Simulation summary

hexagonal Bi2Ge2Te5 was studied in r2SCAN+rVV10, where its perceptual lightness L* equals 86, its CIELAB a* (+ red, − green) equals 0.00, its CIE b* equals -4 and its C* equals 4.
rhombohedral Al9 Sr5 in R-3m was studied in r²SCAN, where its perceptual lightness L* equals 79, its CIELAB a* (+ red, − green) equals -1, its CIE b* equals -3 and its C* equals 3.
Within r²SCAN, monoclinic Ca3 Ga2 Rh4 in C2/m is found to have a perceptual lightness L* of 77, a CIELAB a* (+ red, − green) of 2, a CIE b* of -1 and a C* of 2.
Zr6RhAl2 in P-62m was studied in r²SCAN, where its perceptual lightness L* equals 78, its CIELAB a* (+ red, − green) equals 1, its CIE b* equals -2 and its C* equals 2.
cubic Ga1 Nb6 Ta1 in Pm-3 was studied in r²SCAN, where its perceptual lightness L* equals 83, its CIELAB a* (+ red, − green) equals 0.00, its CIE b* equals 3 and its C* equals 3.
Within r²SCAN, rhombohedral La2 Ru1 Sr1 in R3m is found to have a perceptual lightness L* of 77, a CIELAB a* (+ red, − green) of 0.00, a CIE b* of 0.00 and a C* of 0.00.
monoclinic Ni1 Si1 Y2 in P2_1/m was studied in r²SCAN, where its perceptual lightness L* equals 77, its CIELAB a* (+ red, − green) equals -4, its CIE b* equals 7 and its C* equals 8.
Within r²SCAN, Sc4NiGa in P21/m is found to have a perceptual lightness L* of 75, a CIELAB a* (+ red, − green) of 4, a CIE b* of 3 and a C* of 5.